Simulation summary

Compound & Symmetry & Theory & Volume per atom [Å3/atom] \\
\hline
monoclinic Ag$_7$Ni$_2$Cl$_{11}$ & C2/m, monoclinic & r2SCAN+U & 22 \\
trigonal Zn$_4$CoO$_5$ & P3m1, trigonal & r2SCAN+U & 12 \\